Calculated properties

We ran HSE06 on r2SCAN geometries on an O atom (neighbours Ga at 1.89 Å (which has 3 O), Zn at 1.97 Å (4 O), In at 2.04 Å (5 O); 3.16 Å from the defect) at an O vacancy (charge +1; the missing O was bonded to 2 Ga and 1 Zn; nearest metals Zn at 1.8 Å, Ga at 1.8 Å, Ga at 2.8 Å, Ga at 3.7 Å and In at 3.9 Å) in amorphous InGaZnO4 of low density (5.24 g/cm³) (remark: not checked against measurements; a learned potential made the glass; this form is never the stable one in HSE06) and found that its ¹⁷O isotropic hyperfine coupling constant is -38.4 MHz, its ¹⁷O HFC tensor principal value of least magnitude is -26.4 MHz, its intermediate-magnitude ¹⁷O A-tensor principal component is -27.3 MHz and its ¹⁷O hyperfine tensor eigenvalue of greatest magnitude is -61.3 MHz.